Simulation summary

Crystal & Space group & Case & Theory & Remark & Ionization energy [eV] & measured \\
\hline
SiO₂(110) surface & C222₁ & 4.3 Å thin film & r2SCAN meta-GGA & - & 8.76 & SiO2 (amorphous): ionisation energy 9.4 eV \\
bismuth telluride Bi₂Te₃ & R3̄m & nanosheet, 2 layers thick & PBE+D3(BJ) & - & 4.98 & Bi2Te3 (R-3m): ionisation energy 5.3 eV (photoemission threshold) \\
CaHF(110) surface & F4̄3m & 11.5 Å thin film & r2SCAN meta-GGA & - & 5.09 & - \\
scheelite-type HfGeO₄(001) surface & - & 5.3 Å thin film & GGA-PBE & - & 7.38 & - \\
Ge2Si & P3m1 & (11-20) surface, 7.9 Å film, hydrogen-capped & r2SCAN meta-GGA & - & 4.68 & - \\
3R-InSe & - & nanosheet, 2 layers thick & PBEsol+D3(BJ) & - & 5.47 & - \\
wurtzite LiI(101̄0) surface & - & 7.9 Å thin film & TPSS & - & 6.68 & LiI (Fm-3m): ionisation energy 7.3 eV (photoemission threshold) \\
chalcopyrite AgGaS₂(110) surface & I4̄2d & 8.2 Å thin film & HSE06@PBE & - & 6.81 & - \\
CsNiCl3-type CsCdBr₃(101̄0) surface & - & 6.6 Å thin film & GGA-PBE & - & 5.81 & - \\
GeSiO₄(010) surface & Cmmm & 6.1 Å thin film & GGA-PBEsol & - & 7.98 & - \\
potassium sodium chloride K₄NaCl₅ & R3̄m & (112̄0)-oriented surface, 8.8 Å thin film & WC & - & 5.58 & - \\
K3Na2Cl5 & Immm & (010) surface, 6.1 Å film & GGA-PBEsol & - & 6.34 & - \\
wurtzite AlP(101̄0) surface & P6₃mc & 16.8 Å thin film & MS2 & - & 5.96 & - \\
InGaAsSb(112̄0) surface & P3m1 & 6.6 Å thin film & PBE+D4 & - & 5.02 & - \\
hexagonal-diamond Ge(0001) surface & P6₃/mmc & hydrogen-terminated film, 13.4 Å thick & HSE06 hybrid DFT & - & 4.63 & - \\
B₂CSe & R3m & nanosheet, 2 layers thick & LAK & - & 4.00 & - \\
HgMg₂SeTe₂(100) surface & Imm2 & 9.0 Å thin film & GGA-PBE & - & 5.46 & - \\
wurtzite MgS & P63mc & (10-10) surface, 13.9 Å film & WC & - & 6.40 & - \\
GeSi5 & P3m1 & (11-20) surface, 5.8 Å film, hydrogen-capped & HSE06@PBE & - & 5.21 & - \\
GaAl₂AsSb₂(112̄0) surface & P3m1 & 8.6 Å thin film & HSE06@PBE & - & 5.20 & - \\
PbCdSSe(101̄0) surface & P6₃mc & 10.7 Å thin film & DFT-LDA & - & 5.57 & - \\
tantalum oxide Ta₂O₅ & Cmmm & (010)-oriented surface, 6.5 Å thin film & GGA-PBEsol & - & 5.65 & - \\
Pb3SnO4 & Pm & sheet, 2 layers & HSE06 hybrid DFT & doubtful & 5.53 & - \\
rhombohedral Bi₂Se₃ & R3̄m & nanosheet, 3 layers thick & r2SCAN meta-GGA & - & 5.76 & - \\
WSeTe & P63mc & sheet, 3 layers & GGA-PBE & doubtful & 5.28 & - \\
yttrium scandium nitride YSc₂N₃ & Immm & (010)-oriented surface, 9.3 Å thin film & GGA-PBEsol & - & 3.36 & - \\
wurtzite MgO & P63mc & (11-20) surface, 13.2 Å film & r2SCAN meta-GGA & - & 5.87 & MgO (Fm-3m): ionisation energy 9.1 eV (UPS) \\
α-GeTe(112̄0) surface & - & 6.3 Å thin film & GGA-PBE & - & 4.95 & - \\
In2AlP2As & P3m1 & (11-20) surface, 4.2 Å film & RPBE & - & 5.34 & - \\
MgCdZn2Te4 & Cm & (010) surface, 6.6 Å film & DFT-LDA & - & 5.52 & - \\
BN & Fmm2 & nanosheet, 3 layers thick & WC & - & 5.84 & - \\
Al₃AsSb₂(010) surface & Imm2 & 12.7 Å thin film & HSE06 hybrid DFT & - & 5.34 & - \\